1. vacant O site near the boundary between HfO2 and GaAs(110), 2.0 Å into the amorphous HfO2 from interface 1, the upper (110) face of GaAs against HfO2, at a site bonded to 3 hafnium atoms: HSE06 (remark: one site in one model; this method missed its lab check) isotropic 177Hf hyperfine splitting constant of the atom bearing the most spin density, in the -1 charge state 0.8 MHz
2. O-deficient site (V_O) with 2 H added, close to the monoclinic HfO2(001)/a-SiO2 interface, distance to interface 1 = 2.5 Å, in m-HfO2: HSE06 (remark: one site in one model; the passivant doesn't stay bonded at the defect; its depth differs with its charge; this method missed its lab check) isotropic 177Hf hyperfine splitting constant of the atom bearing the most spin density, in the +3 charge state 226.3 MHz
3. missing oxygen atom near the interface of o-HfO2(100) on a-Al2O3, site 2.1 Å deep in the orthorhombic HfO2 layer from interface 2, bound to 3 Hf atoms: HSE06 (remark: one site in one model; this method missed its lab check) isotropic 177Hf hyperfine splitting constant of the atom bearing the most spin density, in the -1 charge state -30.7 MHz